When the band of the O-H stretch of weakly hydrogen-bonded OH bonded to Si (the lower in wavenumber of 2 such; one mode per cell) at the reacting site before the step Sn-O-H* + HfCl4 → Sn-O-HfCl3* + HCl (earlier: SnCl4 binds at O-H and loses Cl as HCl, then H2O replaces the grafted group's Cl with OH, releasing HCl (three times)) on OH-terminated α-cristobalite SiO$_2$(101) with 4.9 single Si-OH groups per nm² (slab model with a cell area of 1.6 nm²) is calculated with PBEsol (remark: not checked against measurements; rough, from few k-points), the infrared intensity per cell, sum of the two in-plane polarizations is 540 km/mol.